formula	space group	case	theory	remark	isotropic ¹⁷⁷Hf hyperfine coupling a [MHz]	axial ¹⁷⁷Hf hyperfine coupling b (A∥ = a + 2b) [MHz]
monoclinic HfO2	P2_1/c	Ti_i defect, charge +3, spin 1/2, about C1 symmetry, nucleus: Hf with 7 O at 1.99 to 2.34 Å and 1 Ti at 2.57 Å, 2.57 Å from the atom with the most spin	PBEsol on HSE06 geometries	hardly checked against measurements for such a metal; the isotropic part lacks core polarization	3.96	5.73